Ag₆AsPO₈ (R3, #146) by DFT-r2SCAN → reflectance (589 nm) 14.22 %, refractive index at a wavelength of 589 nm 2.198, extinction coefficient κ (λ = 589 nm) 0.147, refractive index at a wavelength of 193 nm 1.949, extinction coefficient κ (λ = 193 nm) 0.973
Co₇P₄ (P-6m2, #187) by DFT-PBEsol → a-axis length 6.501 Å, cell parameter along the c axis 3.173 Å
Ti₈In₂C₃N₃ (P-3m1, #164) by v2-sregTM → density of states N(E) averaged over approximately EF ± 0.4 eV 0.342 states/eV per atom
PtCu₄, film with its surfaces parallel to the (001) planes, about 7 Å thick, with Ag for the outermost Cu by DFT-HSE06 → workfunction 4.64 eV
Sc6Te3SeS2 (C2/m) by DFT-HSE06 → density of states N(E) averaged over approximately EF ± 0.4 eV 0.331 states/eV per atom
CaZn₂TeO₆ (R3, #146), F_{O} (site 1 of 2), 1 in 24 by DFT-PBEsol → net spin magnetization integrated over the cell 0.987 Bohr magnetons, largest local spin magnetic moment μ_spin 0.180 Bohr magnetons
Fe3Co2Ni7 (C2), (001) surface, 18.1 Å film by DFT-PBEsol → average nearest-neighbor distance 2.434 Å, slab thickness between the outermost nuclei 16.05 Å, minimum nearest-neighbour distance 2.394 Å
Ba2WMoO8 (I-4), Cl substituting for O (next to 1 W), 1 in 16 by rVV10 → net spin magnetization integrated over the cell 1.002 Bohr magnetons, largest local spin magnetic moment μ_spin 0.621 Bohr magnetons
CoCu₅Al₄ (C2/m, #12) by EAM (force field) → Hill shear modulus 16.04 GPa, Young's modulus (Voigt–Reuss–Hill average) 45.47 GPa, Poisson's ratio (Voigt–Reuss–Hill average) 0.417, isotropic aggregate VP 4.540 km s⁻¹, polycrystalline transverse sound velocity 1.711 km s⁻¹, Debye characteristic temperature from elastic data 236.1 K
MgGaAlSe₂STe (P1, #1) by PBEsol+D3(BJ) (remark: doubtful) → orientationally averaged effective hole mass (harmonic average) 0.413 m0
(001)-oriented MgNb₂S₄ surface (Pnnm, #58), 5.0 Å film by HISS → calculated band-gap energy 0.80 eV
RuCo₂Cu (R3m, #160) by DFT-r2SCAN → enthalpy of formation 0.18 eV atom⁻¹